clean (110) surface of tungsten, surface W atom (bonded to 10 W, and to C of the adsorbate; 0.1 Å above the adsorbate-free surface's top heavy atom) beside intact adsorbed 1,3-dimethylimidazol-2-ylidene, coverage 0.88 per nm²; r2SCAN+rVV10; min. W-W bond distance: 2.68 Å; largest bonded W–W distance: 3.21 Å; d(W–C_ads): 2.11 Å